First-principles data

r2SCAN+rVV10 gives Ta2NbMoS8 [Pmm2] a bulk modulus B of 54 GPa.